DFT (PBE) gives a neutral V_Si center in low cristobalite (SiO2) (24-atom cell) an average outward displacement of the defect's nearest neighbors of -0.181 Å and a largest host-atom relaxation distance of 0.506 Å.
DFT (PBE) gives a neutral N vacancy (site 4 of 4) in Hf2TiCN2 (P3m1) (36-atom cell) an average outward displacement of the defect's nearest neighbors of 0.043 Å and a largest host-atom relaxation distance of 0.051 Å.
DFT (PBEsol) gives a neutral Sn vacancy (site 1 of 5) in Sn5SiGe6 (P3m1) (36-atom cell) an average outward displacement of the defect's nearest neighbors of -0.580 Å and a largest host-atom relaxation distance of 0.597 Å.
DFT (PBE) gives a neutral V_C center (site 1 of 2) in trigonal Si2CGe (P3m1, #156) (32-atom cell) an average outward displacement of the defect's nearest neighbors of -0.281 Å and a largest host-atom relaxation distance of 1.438 Å.
DFT (PBEsol) predicts that a neutral Ta_Cu center (site 2 of 3) in tetragonal ordered Cu3Ta0.5Nb0.5Te4 (P-42m, #111) (32-atom cell) has an average outward displacement of the defect's nearest neighbors of 0.102 Å and a largest host-atom relaxation distance of 0.106 Å.
DFT (PBEsol) predicts that a neutral Si_Ni center in cubic NiSi2 (Fm-3m, #225) (24-atom cell) has an average outward displacement of the defect's nearest neighbors of 0.077 Å and a largest host-atom relaxation distance of 0.077 Å.
DFT (PBE) predicts that a neutral Co_Ti center in cubic Co4CrTi (F-43m, #216) (24-atom cell) has an average outward displacement of the defect's nearest neighbors of -0.033 Å and a largest host-atom relaxation distance of 0.083 Å.
DFT (PBE) predicts that a neutral Ag-on-Na antisite in NaLiAg6 (C2/m) (32-atom cell) has an average outward displacement of the defect's nearest neighbors of -0.039 Å and a largest host-atom relaxation distance of 0.050 Å.
rev-vdW-DF2 predicts that a neutral V_Te center (site 2 of 4) in hexagonal ordered W0.25Mo0.75Te2 (P-6m2, #187) (36-atom cell) has an average outward displacement of the defect's nearest neighbors of 0.481 Å and a largest host-atom relaxation distance of 1.758 Å.
DFT (PBEsol) gives a neutral Hf vacancy (next to 4 N) in Hf4CN2 (Cmme) (28-atom cell) an average outward displacement of the defect's nearest neighbors of 0.073 Å and a largest host-atom relaxation distance of 0.092 Å.
DFT (PBE) predicts that a neutral Al-on-P antisite in zinc-blende AlP (F-43m) (32-atom cell) has an average outward displacement of the defect's nearest neighbors of 0.168 Å and a largest host-atom relaxation distance of 0.168 Å.
DFT (PBE) gives a neutral V_As center in cubic GaAs (54-atom cell) an average outward displacement of the defect's nearest neighbors of -0.127 Å and a largest host-atom relaxation distance of 0.483 Å.
DFT (PBEsol) predicts that a neutral Zn vacancy (site 3 of 3) in MgZn3O4 (P3m1) (32-atom cell) has an average outward displacement of the defect's nearest neighbors of 0.158 Å and a largest host-atom relaxation distance of 0.187 Å.
DFT (LDA) predicts that a neutral V_O center in rhombohedral AlScO3 (R-3, #148) (40-atom cell) has an average outward displacement of the defect's nearest neighbors of -0.011 Å and a largest host-atom relaxation distance of 0.049 Å.
PBE+D3(BJ) predicts that a neutral V_Se center (site 1 of 2) in trigonal ordered HfS0.5SeTe0.5 (P3m1, #156) (24-atom cell) has an average outward displacement of the defect's nearest neighbors of 0.036 Å and a largest host-atom relaxation distance of 0.037 Å.
PBE+D3(BJ) gives a neutral Se_Au center (4-fold site) in beta-AuSe (36-atom cell) an average outward displacement of the defect's nearest neighbors of 0.090 Å and a largest host-atom relaxation distance of 0.163 Å.